With DD-PBE0 + transition-state theory with r2SCAN prefactors, we obtain for an O vacancy in amorphous InGaZnO4 (168-atom sample no. 4) (remark: a learned potential made the glass; not checked against measurements) a log10 of the defect's diffusivity in cm²/s (charge +2, at 100 °C) of -21.6, a log10 of the defect's diffusivity in cm²/s (charge +2, at 200 °C) of -17.2, a log10 of the defect's diffusivity in cm²/s (charge +2, at 300 °C) of -14.5 and a log10 of the defect's diffusivity in cm²/s (charge +2, at 400 °C) of -12.5.

With DFT-r2SCAN, we obtain for V_O in a-In-Ga-O (In:Ga = 2:1) (mean over O sites bonded to 2 In + 2 Ga) (remark: a learned potential made the glass; not checked against measurements) an energy relative to the average O site (charge +2) of -0.10 eV.

Calculations on gaseous B(allyl)Me2 (name: (allyl)dimethylborane) with ωB97X-D3(BJ) yield a zero-point energy of 4.020 eV.

Calculations on RuCp2 adsorbed on bare α-Al2O3(0001) (coverage 0.73 per nm², intact) with r2SCAN+rVV10 yield a deformation energy of the surface of 0.69 eV, a deformation energy of the adsorbate of 0.28 eV, an interaction energy of the deformed adsorbate and surface of -2.33 eV and a nonlocal dispersion term of the adsorption energy of -0.56 eV.

Calculations on a shorted capacitor of tetragonal (P4mm) KNbO3 (001) between Ag(001) electrodes (17 cation planes thick, ending in KO, fcc Ag strained to fit the film, abrupt single-domain model) with LDA on r2SCAN+rVV10 geometries (remark: the same calculation in r2SCAN+rVV10 missed its lab check; sensitive to the k-mesh; carriers spilled into the film in r2SCAN+rVV10, so barriers and fields reflect a pinned band edge, not the interface; includes any change in the interface's bonding) yield a change in the electron barrier on polarization switching (pointing away from the electrode minus toward it) of 0.64 eV.

Calculations on the etch step (*C)3Si(OH) + HF(g) + HF(g) → (*C)3SiF + HF(g) + H2O(g) (HF replacing OH, with a second HF as the proton's relay) on 4H-SiC(0001), with one OH on each top Si atom (0.98 nm² cell) with r2SCAN+rVV10 (remark: on the hexagonally stacked one of this polytype's two terraces) yield a length of the new Si-F bond in the product of 1.61 Å.

Calculations on the attack of HF2⁻(aq) that breaks the Hf–O bond of HfF3-OSi(OH)3 (a cluster representing hafnium silicate) (3 further explicit waters, etchant at 1 mol/L, an alternative to the lowest path found, a path on which the metal first binds the new group) with PBE0-D3(BJ)/SMD//B3LYP-D4 (remark: this method missed its lab check; the metal has fewer neighbors than in many solids, so may react far more easily than its film; the metal may hold too few waters; ωB97M-V's barriers on metals are below measured ones; forms with a further bridge, which can be much lower, were left out) yield a Gibbs energy barrier at 25 °C (largest rise from the reactants or any minimum reached first) of 42.9 kJ/mol.

Calculations on Cl adsorbed on the Si-terminated (112) surface of tetragonal MoSi2 with 9.7 preadsorbed F atoms per nm² (1.24 nm² cell) with rev-vdW-DF2 (remark: the surface itself rearranges; the layer rearranges into a higher form than its reference, and a lower one may exist; may include a further rebuilding of the surface) yield a net Bader charge on the adsorbate of -0.69 e, a work function change on adsorption of 0.06 eV and a highest harmonic wavenumber of the adsorbate of 337 cm-1.

With DFT-HSE06, we obtain for a-InGaZnO (In:Ga:Zn = 1:3:2) with one O atom replaced by F (at an O site originally bonded to Ga at 1.89 Å, Zn at 1.99 Å, Zn at 1.99 Å, Zn at 2.00 Å) (remark: a learned potential made the glass; not checked against measurements; one site in one model) a reaction energy of filling the O vacancy (negative if favourable) (from ½F2, charge 0 when empty and +1 when filled, Fermi level at the conduction band minimum) of -4.41 eV and a reaction energy of filling the O vacancy (negative if favourable) (from ½F2, charge +2 when empty and +1 when filled, Fermi level at the conduction band minimum) of -3.96 eV.

With r2SCAN+rVV10, we obtain for an O atom (bonded to C, and to Ru of the surface) of intact adsorbed COS on O-precovered Ru(0001) (0.25 ML, hcp sites, 2×2) (coverage 0.99 per nm²) (remark: partly dissociated, with a bond stretched by over 18%; at best metastable, as a reacted form is lower) a bond length O-C of 1.25 Å, a bond length O-Ru (to the surface) of 2.26 Å and a height above the adsorbate-free surface's top heavy atom of 0.9 Å.

With DFT-r2SCAN, we obtain for an O atom (bonded to 2 In and 2 Zn; 3.98 Å from the defect) at interstitial H (charge -1; as H on metal; nearest metals In at 1.8 Å, In at 2.0 Å, In at 2.9 Å, In at 2.9 Å and In at 3.0 Å) in In-Zn-O in the amorphous phase (In:Zn at. ratio 1:1) (remark: not checked against measurements; a learned potential made the glass; usually not the lowest form at this charge; without the cell's charged background, about 0.2 eV higher per unit of positive charge; with the core hole its sign may differ) an initial-state O 1s binding-energy shift (relative to its element's mean in the defect-free film) of -0.02 eV and an initial-state O 1s binding-energy shift (relative to the same atom without the defect) of 0.08 eV.

With r2SCAN+rVV10//rev-vdW-DF2, we obtain for the reaction Pt(CH3)3Cp(g) + 1/3 Si3H8(g) → PtSi(s) + CpH(g) + 3/2 C2H4(g) + 7/3 H2(g) (remark: this method missed its lab check, putting depositions too far uphill) an electronic reaction energy of -1.19 eV, a reaction free energy with each gas at 1 bar (200 °C) of -3.48 eV, a reaction free energy with each gas at 1 bar (300 °C) of -3.89 eV and a reaction free energy with each gas at 1 bar (400 °C) of -4.29 eV.

With DFT-r2SCAN, we obtain for Ir_i in amorphous Al2O3 (charge +1, mean over cells' lowest sites) (remark: a learned potential made the glass) a Bader charge of Ir of 0.25 e and a net spin moment of 0 μB.

With ωB97X-D3(BJ), we obtain for the gas-phase reaction Si(CH3)2(N(CH3)2)2 + Si(O)(OSiH3)3 → Si(CH3)2(N(CH3)2)(N(CH2)(CH3)) + Si(OH)(OSiH3)3 (second reactant: a molecular model of a non-bridging oxygen, which is an Si-O radical; surface modeled: silica) a O-H distance (new bond in the second product) of 0.96 Å, a O-H Mayer bond order (new bond in the second product) of 0.93 and a Hirshfeld charge on the O at the reaction site in the second product of -0.31 e.

Calculations on the Si3H8* → SiH3SiH2* + SiH3* step on the Ni/Si-terminated NiSi(010) slab (bulk axes ordered b < a < c) with rev-vdW-DF2 (remark: not checked against measurements; an adsorbate has partly split; a pose with a barely broken bond is lower) yield a reaction energy (each species adsorbed separately) of -0.66 eV.

With HISS, we obtain for a H interstitial complexed with a N interstitial in monoclinic HfO2 (net spin 0 μB at charge +2 and 1 μB at charge +1, in a metastable form at charge +1) (remark: one charge is never the lowest (negative U); the host also self-traps holes; such values missed their lab check) a vertical emission energy if radiative (hole capture at charge +1) of 4.52 eV.

Calculations on the reaction MoO2Br* + H2 → MoHOBr(OH)* on NH2/NH-terminated a-Si3N4 (4.3 and 4.3 groups/nm², respectively) following N–H* + MoO2Br2(g) → N–MoO2Br* + HBr(g) (1.16 nm² cell) with r2SCAN+rVV10 (remark: its edge-sharing tetrahedra may be unusually reactive; one patch of a glass that a learned potential made; the precursor's own reaction is doubtful; the slab has a lower form) yield a length of the new H-O bond in the product of 0.96 Å and a length of the new Mo-H bond in the product of 1.67 Å.

With HSE06 on r2SCAN geometries, we obtain for W-substituted In2O3 (Ia-3, 6.25% of the In sublattice, dopant concentration 1.9×10²¹ cm⁻³) (periodic array of neutral dopants, site beside 6 O, at the undoped r2SCAN lattice, site symmetry 2, no spin-orbit coupling) (remark: not checked against measurements; another form is close in energy, and other methods may prefer it; one dopant per cell can't show mixed charge states) a number of free electrons per dopant of 1.

With HISS, we obtain for an Ga3≡N• dangling bond near the Si3N4/polar GaN interfaces (0.8 Å into the GaN from interface 2, the N face, (000-1), of GaN against Si3N4, total charge 0, reaction: N• + H2 → N-H + H) (remark: one path at one site in one model; the released atom ends up bonded, not free; the reactants have a lower arrangement; not checked against measurements) an energy of the initial state relative to the neutral dangling bond alone and H2 in the gas of 0.27 eV.

Calculations on CHCHCHCHCHCHCC adsorbed on the Cu (111) facet with optB88-vdW//rev-vdW-DF2 (remark: the same calculation in rev-vdW-DF2 missed its lab check) yield a formation energy (against CH4(g) and H2(g)) of 11.15 eV.

Calculations on the gas-phase dissociative electron attachment e⁻ + PCl2(OSiMe3) → PCl2⁻ + OSiMe3 with r2SCAN-D4//ωB97X-D3(BJ) (remark: not checked against measurements) yield a thermochemical threshold energy at 0 K of 2.73 eV.

With DFT-PBEsol, we obtain for randomly distributed Si_Hf substitutional defects in HfN (hafnium nitride) (space group Fm-3m, #225) (12.0 per 100 lattice sites, or 24% of the Hf sites) (remark: the lattice partly rebuilt itself on relaxing; not fully relaxed) a density of states at the Fermi level of 0.26 states/(eV atom).

Calculations on the reaction Ir(C2H4)2(Cp)* → Ir(C2H4)2* + (Cp)* on Al/Ir-terminated IrAl(110) with harmonic transition-state theory on optB88-vdW//rev-vdW-DF2 (remark: the same calculation in rev-vdW-DF2 missed its lab check on barriers; the path may rise further; a lower path, on which other bonds change too, may exist; only an estimate, as no saddle converged) yield a log10 of the forward rate constant in s⁻¹ (200 °C) of -3.9, a log10 of the forward rate constant in s⁻¹ (300 °C) of -1.2, a log10 of the forward rate constant in s⁻¹ (400 °C) of 0.7, a log10 of the backward rate constant in s⁻¹ (300 °C, per site at unit coverages) of -17.6 and a log10 of the reaction probability per collision from the gas (300 °C) of -12.8.

With DFT (LDA), we obtain for charge-compensated Al/Ge co-doped polar orthorhombic ZrO2 (Pca2_1) with Al on 6.25% and Ge on 3.12% of cation sites and vacancies on 1.56% of O sites (stress-free, one quasi-random Zr29Al2GeO63 cell, uniform polarization reversal with oxygen crossing the cation planes, through Pbcm) (remark: the same calculation in r2SCAN+rVV10 missed its lab check; the polar phase is strongly distorted; real films switch at far lower fields) an intrinsic coercive field from the path's steepest slope (forward) of 17.6 MV/cm and an intrinsic coercive field from the path's steepest slope (backward) of 14.7 MV/cm.